DFT results

[r2SCAN] tetragonal La1 Ni1 P2 V1 (space group No. 119), (100)-oriented surface, t_film = 5.7 Å: specific surface energy = 1.6 J/m²
[PBEsol] tetragonal Al1 Cu2 Ni1 (space group No. 139), (100)-oriented surface, t_film = 5.3 Å: specific surface energy = 2.0 J/m²
[r2SCAN] monoclinic Cd3 Mg2 Te5 (space group No. 5), (100)-oriented surface, t_film = 10.2 Å: specific surface energy = 0.6 J/m²
[BEEF-vdW] Nb5Al (space group Cmmm), (010) surface, 20.4 Å film (remark: doubtful: it includes the strain energy of another functional's geometry): specific surface energy = 2.5 J/m²
[PBEsol] IrB (space group Pnma), (010) surface, 7.7 Å film: specific surface energy = 2.4 J/m²
[HSE06] monoclinic Ag2 Cd1 Ge1 Se3 Te1 (space group No. 8), (010)-oriented surface, t_film = 8.4 Å: specific surface energy = 0.3 J/m²
[HSE06] orthorhombic Ge3 Y1 (space group No. 63), (100)-oriented surface, t_film = 10.0 Å (remark: doubtful: it includes the strain energy of another functional's geometry): specific surface energy = 1.3 J/m²
[HSE06] rhombohedral Hg3 Se2 Te2 Zn1 (space group No. 160), (11-20)-oriented surface, t_film = 6.6 Å (remark: doubtful: it includes the strain energy of another functional's geometry): specific surface energy = 0.1 J/m²